Simulation summary

Q: What does r²SCAN give for Nb2V5Cu3 in P21/m?
A: The ρ_calc is 7.59 g/cm^3, the energy relative to competing phases is 36 meV per atom, the E_coh per atom is 4.79 eV per atom and the DOS at the Fermi level is 0.64 per eV per atom.

Task: estimate the r²SCAN+U result for Cu₂VO₃ in P-1.
Answer: average volume per atom 11.0 Å³/atom

Q: What does r²SCAN give for Er₂Mn₂Fe₁₅ in P6₃/mmc (remark: 4f moments left out; the magnetic order is undecided)?
A: The maximum local magnetic moment is 3.49 μ_B, the J_s is 1.98 T and the absolute spin polarisation at the Fermi level is 60 %.

Q: What does r²SCAN give for Ti₂Pb(21-30) in P6₃/mmc?
A: The work function φ is 4.11 eV.

Q: What does r²SCAN+rVV10 give for InAsSe₃ in R-3?
A: The ρ_calc is 5.43 g/cm^3, the energy relative to competing phases is 100 meV per atom and the E_coh per atom is 3.07 eV per atom.

Q: What does r²SCAN give for MgNi₂H₃ in Cmce?
A: The ρ_calc is 5.29 g/cm^3, the energy relative to competing phases is -18 meV per atom, the E_coh per atom is 3.20 eV per atom and the DOS at the Fermi level is 0.19 per eV per atom.

Q: What does r²SCAN+rVV10 give for Zn₃In₄Te₉(20-1) in C2?
A: The specific surface energy is 0.44 J/m2.

Task: estimate the r²SCAN+rVV10 result for ZnGaPO in P2.
Answer: average volume per atom 15.8 Å³/atom